Mo in #229, interstitial O paired with Ru substituting for Mo, 108-atom host supercell by r²SCAN (remark: not checked against measurements; the interaction reaches far, so further shells and periodic images may matter) -> maximum binding energy among the configurations examined (attraction positive) 0.248 eV